{"formula": "FeCo2Zn", "sg": "P4/mmm", "xc": "r²SCAN", "main component Vzz of the EFG tensor at Zn [×10²¹ V/m²]": -0.57, "asymmetry parameter of the electric field gradient at Zn": 0.00, "magnitude of e²qQ/h at the Zn site [MHz]": 1.68, "highest-frequency Zn NQR line [MHz]": 0.503}
{"formula": "Sr3GeH2", "sg": "Cmcm", "xc": "r2SCAN+rVV10", "me* along c [m_0]": 0.13, "effective electron mass in the a direction [m_0]": 0.62, "me*[010] [m_0]": 0.66}
{"formula": "ordered CoIn0.2Al0.8", "sg": "P4/mmm", "xc": "r²SCAN", "partial DOS of Co 3d states at EF per eV and Co atom": 0.36, "partial DOS of In 5s states at EF per eV and In atom": 0.011, "partial DOS of In 5p states at EF per eV and In atom": 0.13, "partial DOS of Al 3p states at EF per eV and Al atom": 0.085}
{"formula": "Ag2CdSnSe2S2", "sg": "Fmm2", "case": "tin-119 Mössbauer spectra", "xc": "r2SCAN+rVV10", "chemical isomer shift of tin relative to SnO2 or CaSnO3 [mm/s]": 1.55, "Sn quadrupole splitting [mm/s]": 0.09, "main component Vzz of the EFG tensor at Sn [×10²¹ V/m²]": -1.10, "asymmetry parameter of the electric field gradient at Sn": 0.06}